DFT results

LAK with a full core hole on r2SCAN geometries run on amorphous InGaZnO4 of low density (5.53 g/cm³), O atom (neighbours Ga at 1.83 Å (which has 4 O), Ga at 1.86 Å (4 O), In at 2.25 Å (6 O)), defect-free, quenched sample 5, 1 eV broadening, energy scale calibrated to ZnO's measured peak (remark: not checked against measurements; a learned potential made the glass) finished: cross section at the 1st of 4 maxima in the O K-edge NEXAFS spectrum = 1.12 Mb, X-ray absorption cross-section σ at the 2nd of 4 O K-edge peaks = 0.81 Mb, maximum cross-section of the 3rd of 4 peaks in the O K-edge absorption spectrum = 0.47 Mb, O K-edge XAS intensity at the top of peak 4 of 4 (as a cross section) = 0.39 Mb
r2SCAN with a full core hole run on amorphous Ga-Zn oxide (Ga:Zn = 2:1), mean spectrum of 8 random O atoms, defect-free, quenched sample 4, 1 eV broadening, energy scale calibrated to ZnO's measured peak (remark: not checked against measurements; a learned potential made the glass) finished: cross section at the 1st of 2 maxima in the O K-edge NEXAFS spectrum = 1.15 Mb, X-ray absorption cross-section σ at the 2nd of 2 O K-edge peaks = 0.81 Mb
LAK with a full core hole on r2SCAN geometries run on gallium zinc oxide (amorphous, 5 Ga per 1 Zn), O atom (neighbours Ga at 1.82 Å (which has 4 O), Ga at 1.91 Å (4 O), Ga at 2.06 Å (6 O); 2.67 Å from the defect) at an O vacancy (charge 0; the missing O was bonded to 3 Ga; nearest metals Ga at 1.6 Å, Ga at 1.6 Å, Ga at 2.3 Å, Ga at 3.3 Å and Ga at 3.7 Å), broadened by 1 eV, energy scale aligned to the experimental peak of ZnO (remark: not checked against measurements; a learned potential made the glass) finished: cross section at the 1st of 2 maxima in the O K-edge NEXAFS spectrum = 1.41 Mb, X-ray absorption cross-section σ at the 2nd of 2 O K-edge peaks = 0.56 Mb
r2SCAN with a full core hole run on gallium zinc oxide (amorphous, 1 Ga per 2 Zn), O atom (of a hydroxyl; neighbours Ga at 1.88 Å (which has 4 O), Zn at 1.98 Å (4 O); H at 1.037 Å; 1.04 Å from the defect) at interstitial H (charge +1; as a hydroxyl; nearest metals Ga at 2.3 Å, Zn at 2.4 Å, Ga at 2.4 Å, Ga at 2.6 Å and Zn at 2.7 Å), broadened by 1 eV, energy scale aligned to the experimental peak of ZnO (remark: not checked against measurements; a learned potential made the glass) finished: cross section at the 1st of 3 maxima in the O K-edge NEXAFS spectrum = 1.01 Mb, X-ray absorption cross-section σ at the 2nd of 3 O K-edge peaks = 1.33 Mb, maximum cross-section of the 3rd of 3 peaks in the O K-edge absorption spectrum = 0.40 Mb
r2SCAN with half a core hole run on indium zinc oxide (amorphous, 5 In per 1 Zn), O atom (neighbours Zn at 1.92 Å (which has 4 O), Zn at 2.07 Å (5 O), In at 2.08 Å (5 O)), defect-free quenched configuration #7, spectral broadening 1 eV, measured ZnO peak used as the energy calibration standard (remark: not checked against measurements; a learned potential made the glass) finished: absorption cross-section at the only O K-edge peak = 1.19 Mb
r2SCAN with half a core hole run on amorphous phase of In-Ga-Zn-O with 1:1:2 cation stoichiometry, O atom (neighbours Ga at 1.79 Å (which has 4 O), Zn at 1.97 Å (4 O), In at 2.06 Å (5 O); 2.7 Å from the defect) at an O vacancy (charge +2; the missing O was bonded to 2 Ga and 1 Zn; nearest metals Zn at 2.6 Å, Ga at 2.9 Å, Ga at 3.0 Å, Zn at 3.1 Å and Zn at 3.2 Å), broadened by 1 eV, energy scale aligned to the experimental peak of ZnO (remark: not checked against measurements; a learned potential made the glass; includes a lasting rearrangement of the glass) finished: cross section at the 1st of 3 maxima in the O K-edge NEXAFS spectrum = 1.16 Mb, X-ray absorption cross-section σ at the 2nd of 3 O K-edge peaks = 0.44 Mb, maximum cross-section of the 3rd of 3 peaks in the O K-edge absorption spectrum = 0.49 Mb
LAK with a full core hole on r2SCAN geometries run on amorphous phase of In-Ga-Zn-O with 5:1:6 cation stoichiometry, O atom (neighbours Zn at 2.01 Å (which has 4 O), In at 2.09 Å (4 O), In at 2.24 Å (5 O), In at 2.28 Å (6 O); 2.61 Å from the defect) at an O vacancy (charge 0; the missing O was bonded to 3 In and 1 Zn; nearest metals Zn at 1.6 Å, In at 2.1 Å, In at 2.3 Å, In at 2.8 Å and In at 2.9 Å), broadened by 1 eV, energy scale aligned to the experimental peak of ZnO (remark: not checked against measurements; a learned potential made the glass) finished: cross section at the 1st of 3 maxima in the O K-edge NEXAFS spectrum = 1.11 Mb, X-ray absorption cross-section σ at the 2nd of 3 O K-edge peaks = 0.45 Mb, maximum cross-section of the 3rd of 3 peaks in the O K-edge absorption spectrum = 0.44 Mb
r2SCAN with a full core hole run on amorphous In-Zn oxide (In:Zn = 1:2), O atom (neighbours Zn at 1.99 Å (which has 3 O), Zn at 2.01 Å (4 O), In at 2.14 Å (5 O), In at 2.19 Å (6 O); 3.48 Å from the defect) at an O vacancy (charge +2; the missing O was bonded to 2 In and 1 Zn; nearest metals In at 2.1 Å, Zn at 2.2 Å, In at 2.3 Å, Zn at 2.6 Å and Zn at 3.2 Å), 1 eV broadening, energy scale calibrated to ZnO's measured peak (remark: not checked against measurements; a learned potential made the glass) finished: cross section at the 1st of 3 maxima in the O K-edge NEXAFS spectrum = 0.93 Mb, X-ray absorption cross-section σ at the 2nd of 3 O K-edge peaks = 0.73 Mb, maximum cross-section of the 3rd of 3 peaks in the O K-edge absorption spectrum = 0.60 Mb